formula  space group  system  theory  remark  result  lab value
Cs2Na2SIBr  I4mm  -  HSE06  -  calculated band gap E_g 3.2 eV  -
Pb4S3Se  Pmmn, no. 59  lattice fixed to that of Hg4S3Se  PBEsol  -  calculated band gap E_g 0.0 eV  -
HfTi2Fe6Sn3  Immm, no. 71  -  PBEsol  -  density of states within about 0.4 eV of the Fermi energy 0.525 states/eV per atom; modulus of rigidity (Hill average) 117.1 GPa; polycrystalline Young's modulus (Hill) 294.6 GPa; maximum phonon frequency at Γ (simulation cell) 285.0 cm^-1; alloy formation enthalpy from the Fm-3m parent compounds TiFe2Sn and HfFe2Sn 7.377 meV per atom; Poisson's ratio (Voigt–Reuss–Hill average) 0.258  -
LiHgBr3  C2/m  -0.5% biaxial strain in the (001) plane  HSE06+D3(BJ)  -  frequency of the lowest Γ-point optical mode (negative values denote imaginary frequencies) 15.84 cm^-1  -
PbSe  I4/mmm  at 2 GPa  r²SCAN+rVV10  -  frequency of the lowest Γ-point optical mode (negative values denote imaginary frequencies) 32.15 cm^-1  -
RbNa2CuO2  I4/mmm, no. 139  -  LC-ωPBE  -  calculated band gap E_g 8.6 eV  -
CdI2-type VI2  P-3m1, no. 164  uniaxial strain ε = -3% along [1-100]  GAM  -  calculated band gap E_g 0.8 eV  -
Rb2ZrClI5  I4mm  -  mBEEF  doubtful  hole eff. mass (directional harmonic avg.) 0.898 m_e  -
Ni3InSn2  P6/mmm, no. 191  (0001)-plane biaxial strain: -3%  PET-OMat-S (machine-learned potential)  -  energy difference ΔE with respect to the unstrained lattice 25.11 meV per atom; mean biaxial stress (tension positive) -8.119 GPa  -
In3Ga5P8  P3m1  -  PET-OMat-S (machine-learned potential)  -  V/N 23 Å³ per atom  -
CaCd2ZnO4  Imma, no. 74  -  r²SCAN+rVV10  -  V/N 12 Å³ per atom  -
ε-Bi2O3  Pccn, no. 56  -  PBEsol  -  static dielectric constant 28  Bi2O3 (P21/c): static permittivity = 18.2 (298 K, at 2 MHz)